First-principles data

crystal, symmetry, case, functional, total net spin on nitrogen atoms [electrons], total net spin on silicon atoms [electrons], total net spin on zinc atoms [electrons]
beta-Si3N4, P63/m, "Zn on Si's site, charge 0, spin 1, about Cs symmetry", HSE, 1.97, 0.00, 0.02